| Formula | Space group | Case | Method | Result |
|---|---|---|---|---|
| MoTa3Si2 | Fmm2 | neutral H_i, calculated in a cell of 36 atoms | r²SCAN | density of states within about 0.4 eV of the Fermi energy 0.617 states/eV per atom |
| Ag2Cs3Cl3Br2(1 0 0) surface | I4/mmm | 5.1 Å thick film | r²SCAN | calculated minimum direct band gap 3.389 eV |
| Li2TlGaSe4 | I-4 | neutral Ga vacancy, 64-atom cell | r²SCAN | total spin moment per cell 1 Bohr magnetons; maximum local spin moment 0.194 Bohr magnetons |
| Al4GaAs2Sb3(0 1 0) surface | Cm | 8.4 Å thick film | HISS+SOC | calculated electronic band gap 1.61 eV |
| CuPt4(1 0 1) surface | I4/m | 9.8 Å thick film | MS-B86bl | density of states within about 0.2 eV of the Fermi energy 1.417 states/eV per atom |
| BiSn4La3 | I4/mcm | neutral Sn_Bi, 32-atom cell, chemical potentials of the pure elements | r²SCAN | formation energy 0.36 eV |
| Pt5Ge2(0 0 1) surface | C2/c | 11.1 Å thick film | HSE | density of states within about 0.2 eV of the Fermi energy 0.387 states/eV per atom |
| Mo3NbC4 | Fmm2 | - | PET-OMAD-S (machine-learned potential) | volume per atom 10.4 A^3/atom |
| ordered Hf0.5Ti0.5N(11-20) surface | R-3m | 4.6 Å thick film | r2SCAN+SOC | work function φ 3.31 eV |
| BeGaAlSe4 | I-4 | neutral Al vacancy, 56-atom cell | MS0 | calculated maximum bandgap in the neighbourhood of the Fermi energy 1.706 eV; calculated E_gap (HOMO-LUMO) 0.310 eV |
| CuHfSc | - | (100)-oriented film, ca. 8 Å thick | r²SCAN | density of states within about 0.2 eV of the Fermi energy 1.207 states/eV per atom |
| TiZnBaSe4(1 0 0) surface | P4/nbm | 4.1 Å thick film | HISS | calculated minimum direct band gap 3.440 eV |
| InTi2N MAX phase | - | - | optPBE-vdW | density of states within about 0.2 eV of the Fermi energy 0.571 states/eV per atom |
| Fe2CoB2 | P4/mbm | (101) surface, 6.3 Å film | GGA-PBEsol | surface energy σ 3.23 J/m² |
| PdRhYCa | F-43m | neutral Vac_Pd, calculated in a cell of 32 atoms | r²SCAN | density of states within about 0.4 eV of the Fermi energy 0.435 states/eV per atom |
| ZnCu2SiS4 | Pc | Ga_Si, sublattice concentration 1/4 | r²SCAN | unit-cell parameter a 6.136 Å; unit-cell edge length b 6.388 Å; c-axis lattice parameter 9.610 Å; average bond length at the dopant site (4 nearest neighbors) 2.271 Å; relative change in volume per atom 0.992 % |